the reaction N2H4* → 2 NH2* on Mo(110) precovered with 1.1 PhEt per nm², 1.75 nm² cell, PhEt: ethylbenzene
functional: harmonic transition-state theory on rev-vdW-DF2
remark: this method missed its lab check on clean surfaces' barriers; any barrier to entering the layer is left out
log10 of the reactive uptake coefficient at 300 °C, excluding site blocking by the layer: 0.0

reaction HCOOH* → HCO* + OH* on Ru(0001) precovered with 1.3 (EtCp) per nm², periodic surface cell of 1.59 square nanometres
functional: harmonic transition-state theory on optB88-vdW//rev-vdW-DF2
remark: the same calculation in rev-vdW-DF2 missed its lab check on clean surfaces' barriers; any barrier to entering the layer is left out
log10 of the reactive uptake coefficient at 300 °C, excluding site blocking by the layer: 0.0